Calculated properties

## corundum (Al₂O₃), Si-Zr pair (Si_Al–Zr_Al), energetically preferred configuration in each charge state
r2SCAN results
remark: not checked against measurements
lowest principal value of the elastic dipole (positive if it expands the crystal) (charge -2, Fermi level at the valence band top): 15.8 eV
middle principal value of the elastic dipole (positive if it expands the crystal) (charge -2, Fermi level at the valence band top): 57.7 eV
highest principal value of the elastic dipole (positive if it expands the crystal) (charge -2, Fermi level at the valence band top): 57.7 eV

## monoclinic Ga₂O₃, C-Ga pair (C_O–Gaᵢ), energetically preferred configuration in each charge state
HSE06 results
remark: not checked against measurements
lowest principal value of the elastic dipole (positive if it expands the crystal) (charge +1, Fermi level at the valence band top): 17.9 eV
middle principal value of the elastic dipole (positive if it expands the crystal) (charge +1, Fermi level at the valence band top): 24.1 eV
highest principal value of the elastic dipole (positive if it expands the crystal) (charge +1, Fermi level at the valence band top): 28.6 eV

## wurtzite GaN in P6₃mc, Mn-Si pair (Mn_Ga–Si_Ga), energetically preferred configuration in each charge state
r2SCAN results
remark: not checked against measurements
lowest principal value of the elastic dipole (positive if it expands the crystal) (charge +1, Fermi level at the valence band top): -9.5 eV
middle principal value of the elastic dipole (positive if it expands the crystal) (charge +1, Fermi level at the valence band top): -2.7 eV
highest principal value of the elastic dipole (positive if it expands the crystal) (charge +1, Fermi level at the valence band top): -0.7 eV

## cubic Y₂O₃, Pd in an interstitial position (Pdᵢ), ground-state configuration along the migration path
PBEsol results
remark: the supercell may bias an open shell's anisotropy; not checked against measurements
lowest principal value of the elastic dipole (positive if it expands the crystal) (charge +2, Fermi level at the valence band top): 8.6 eV
middle principal value of the elastic dipole (positive if it expands the crystal) (charge +2, Fermi level at the valence band top): 8.6 eV
highest principal value of the elastic dipole (positive if it expands the crystal) (charge +2, Fermi level at the valence band top): 10.7 eV